At the ωB97M-V//ωB97X-D3(BJ) level, the gas-phase dissociative electron attachment e⁻ + ZrCl(NMe2)2 → Zr(NMe2)2⁻ + Cl (remark: not checked against measurements) shows a thermochemical threshold E_th(0 K) of 5.10 eV.

According to r2SCAN-D4//ωB97X-D3(BJ), the gas-phase dissociative electron attachment e⁻ + AlMe2(dmp) → AlMe(dmp) + CH3⁻ (dmp: 3-dimethylaminopropyl) (remark: not checked against measurements) has a thermochemical threshold E_th(0 K) of 3.49 eV.

At the ωB97M-V//ωB97X-D3(BJ) level, the gas-phase dissociative ionization e⁻ + Ni(C2Me2)(CO)2 → Ni(CO)2 + MeC≡CMe⁺ + 2 e⁻ (C2Me2: 2-butyne) (remark: not checked against measurements) shows a thermochemical threshold E_th(0 K) of 10.71 eV.

According to ωB97M-V//ωB97X-D3(BJ), the gas-phase dissociative electron attachment e⁻ + Mo(NtBu)2Cl → Mo(NtBu)Cl + NtBu⁻ (remark: not checked against measurements) has a thermochemical threshold E_th(0 K) of 4.03 eV.